Calculated properties

| Formula | Space group | System | Method | Remark | Result |
|---|---|---|---|---|---|
| BaSiGe | P2/m | 1/1 superlattice | r2SCAN | doubtful: two programs disagree under PBEsol | n at 589 nm 3.748 |
| CdHgSn2Se2 | Pccm | 1/1 superlattice | AM05 | doubtful | n at 589 nm 4.220 |
| TiSnO4 | P2/c | 1/1 superlattice | PBEsol | doubtful: two programs disagree under PBEsol | n at 589 nm 2.653 |
| BaAu2Al2 | P4/nmm | - | OFR2 | doubtful | n at 589 nm 1.897 |
| AgBi | Pmma | - | r2SCAN | doubtful | n at 589 nm 2.019 |
| Hf2TaNbMn4 | P4/mmm | 1 + 1 superlattice | PBEsol | doubtful: two programs disagree under PBEsol | n at 589 nm 4.479; extinction coefficient κ (λ = 589 nm) 3.934; extinction coefficient κ (λ = 193 nm) 2.972 |